Simulation summary

B<sub>2</sub>NP (P-4m2, #115) was studied in PBEsol+D4, where its bulk modulus B equals 244 GPa.

Within GW (G0W0@PBE), Al<sub>2</sub>SiS (I-42d, #122) is found to have a computed band gap of 1.7 eV.

Ba<sub>3</sub>CuAg<sub>2</sub>O<sub>6</sub> (C2/m, #12) was studied in HSE06 hybrid DFT, where its computed band gap equals 0.0 eV.

RbZnCdBO<sub>3</sub>Cl<sub>2</sub> (R3, #146) was studied in DD-r2SCANH, where its computed band gap equals 7.3 eV.

Within PET-OMat-S+D3(BJ) (machine-learned potential), SrCa<sub>2</sub>Te<sub>3</sub> (P-3m1, #164) is found to have a V/N of 33 Å3/atom.

Within HSE06 hybrid DFT, KBiIn<sub>2</sub>I<sub>5</sub>Cl (P1, #1) is found to have a lowest optical-branch frequency at the BZ center (negative for an imaginary mode) of 26.84 cm⁻¹.

Within r2SCAN meta-GGA, gamma'-MoC (P63/mmc) (at 4 GPa) is found to have a V/N of 10 Å3/atom.

Within PET-MAD-S 1.6 (machine-learned potential), ordered In<sub>0.4</sub>Al<sub>0.6</sub>P (I-4m2, #119) (pressurized to 1 GPa) is found to have a lowest optical-branch frequency at the BZ center (negative for an imaginary mode) of 60.69 cm⁻¹.

Within DFT (PBEsol), Ni<sub>4</sub>InGe<sub>3</sub> (Im-3m, #229) (constrained to the Ni<sub>4</sub>AlGe<sub>3</sub> lattice) is found to have a computed band gap of 0.0 eV.

ordered Mg<sub>0.2</sub>Cd<sub>0.2</sub>Zn<sub>0.6</sub>Se (Imm2, #44) was studied in DFT (PBEsol), where its hole effective mass (harmonic mean over directions) equals 0.290 mₑ, its Hill shear modulus equals 21.70 GPa, its VRH-averaged elastic modulus E equals 57.91 GPa, its VRH Poisson's ratio equals 0.334 and its aggregate compressional wave velocity V<sub>P</sub> equals 4.176 km s⁻¹.

Al<sub>7</sub>PSb<sub>6</sub> (I-4m2, #119) was studied in PET-OMAD-S (machine-learned potential), where its formation energy from the elements equals -0.2 eV per atom.

Ti<sub>2</sub>Pt<sub>2</sub>PbSi (R3m, #160) (constrained to the Ti<sub>2</sub>Pt<sub>2</sub>GeSi lattice) was studied in r2SCAN meta-GGA, where its average nearest-neighbor distance equals 2.469 Å and its ⟨d<sub>NN</sub>⟩ (Pb site, 4-fold coordination) equals 2.643 Å.

ordered In<sub>0.25</sub>Ga<sub>0.75</sub>Te<sub>0.75</sub>Se<sub>0.25</sub> (P3m1, #156) ((0001) biaxial strain, ε = -0.75%) was studied in PET-OMat-S+D3(BJ) (machine-learned potential), where its V/N equals 29 Å3/atom.

Within DFT (PBEsol), WIr<sub>5</sub>Al<sub>4</sub> (P4/mmm, #123) is found to have a second-order elastic constant C<sub>33</sub> of 302.3 GPa, a second-order elastic constant C<sub>44</sub> of 166.9 GPa, a VRH Poisson's ratio of 0.284, an aggregate compressional wave velocity V<sub>P</sub> of 5.378 km s⁻¹, a polycrystalline shear wave velocity of 2.955 km s⁻¹ and a θ<sub>D</sub> from elastic constants of 410.6 K.

Mn<sub>2</sub>FeIn (F-43m, #216) was studied in DFT (PBEsol) (remark: not the ground state), where its second-order elastic constant C<sub>12</sub> equals 158.9 GPa, its second-order elastic constant C<sub>44</sub> equals 64.44 GPa, its largest atomic spin magnetic moment equals 2.964 μ_B and its VRH Poisson's ratio equals 0.439.

ordered BaAl<sub>0.5</sub>In<sub>1.5</sub>O<sub>4</sub> (P3, #143) was studied in r2SCAN meta-GGA, where its hole effective mass (harmonic mean over directions) equals 1.014 mₑ and its maximum phonon frequency at Γ (simulation cell) equals 909.3 cm⁻¹.

Within DFT-LDA, Ge<sub>6</sub>SiC (P3m1, #156) ((0001) biaxial strain, ε = +0.75%) is found to have a density of states N(E) averaged over approximately E<sub>F</sub> ± 0.2 eV of 0.090 states/eV per atom.

KRb3Pt2H4 (P-4m2) was studied in HSE06 hybrid DFT, where its computed minimum direct band gap equals 2.803 eV.

Within HSE12s, AlB2-type BaGa<sub>2</sub> (P6/mmm, #191) (remark: without LO-TO splitting) is found to have a top zone-centre optical mode of 189 cm⁻¹.

ordered AlP<sub>0.4</sub>Sb<sub>0.6</sub> (Imm2, #44) was studied in DFT (PBEsol), where its aggregate compressional wave velocity V<sub>P</sub> equals 5.464 km s⁻¹, its polycrystalline shear wave velocity equals 3.053 km s⁻¹ and its θ<sub>D</sub> from elastic constants equals 344.7 K.

NaFeS<sub>3</sub> (R-3, #148) (+2% (0001) biaxial strain, out-of-plane dimension fixed) was studied in r2SCAN meta-GGA (remark: without LO-TO splitting), where its top zone-centre optical mode equals 399 cm⁻¹.

Within r2SCAN meta-GGA, LiLa<sub>2</sub>CuO<sub>2</sub>S<sub>2</sub> (P-4m2, #115) ((100) biaxial strain, ε = +0.8%) is found to have a lowest optical-branch frequency at the BZ center (negative for an imaginary mode) of 65.15 cm⁻¹, a one-third of the trace of the high-frequency dielectric tensor of 5.745 and a n<sub>∞</sub> (orientational average) of 2.397.

Within r2SCAN meta-GGA, RbCN (Pmmn, #59) (constrained to the KCN lattice) is found to have a computed band gap of 5.3 eV.

Within MS-B86bl, MgHfN<sub>2</sub> (I-42d, #122) is found to have a V/N of 14 Å3/atom.

CuAl<sub>2</sub>AsSe<sub>2</sub> (I-4m2, #119) was studied in DFT (PBEsol), where its θ<sub>D</sub> from elastic constants equals 318.3 K.

Mg<sub>2</sub>PbSnSe<sub>4</sub> (P2/m, #10) (constrained to the Mg<sub>2</sub>PbSnS<sub>4</sub> lattice) was studied in HSE06 hybrid DFT, where its computed band gap equals 0.4 eV.

TaNi<sub>5</sub> (Cmmm, #65) was studied in HISS, where its V/N equals 11 Å3/atom.

NbRh<sub>5</sub> (Cmmm, #65) ((001) biaxial strain, ε = -2.4%) was studied in HSE06 hybrid DFT, where its computed band gap equals 0.0 eV.

Within MACE-MPA-0 (machine-learned potential), CaCdSe2 (P4/mmm) is found to have a lowest optical-branch frequency at the BZ center (negative for an imaginary mode) of 30.19 cm⁻¹.

Within HSE06 hybrid DFT, Mg2SeTe (R-3m) is found to have a V/N of 23 Å3/atom.

Within HSE06 hybrid DFT, ordered Cd<sub>0.75</sub>Zn<sub>0.25</sub>S<sub>0.25</sub>Te<sub>0.75</sub> (R3m, #160) is found to have a computed minimum direct band gap of 1.147 eV.

TiMo5 (Cmmm) was studied in WC, where its density of states N(E) averaged over approximately E<sub>F</sub> ± 0.2 eV equals 0.478 states/eV per atom.